DFT results

MACE-MPA-0 (machine-learned potential) predicts that YAgSe2(11-20) surface in P-3m1 (12.1 Å thick layer) has a specific surface energy of 0.57 J/m2.

r2SCAN+rVV10 predicts that NiCu2Sn4(010) surface in C2/m (8.2 Å thick layer) has a specific surface energy of 1.06 J/m2.

PET-OMat-S (machine-learned potential) gives Nb2GaC(11-20) surface in R-3m (9.4 Å thick layer) a specific surface energy of 2.25 J/m2.

r2SCAN+SOC gives Hf3TiIn(001) surface in Cmcm (4.4 Å thick layer) (remark: doubtful: it includes the strain energy of another functional's geometry) a specific surface energy of 1.64 J/m2.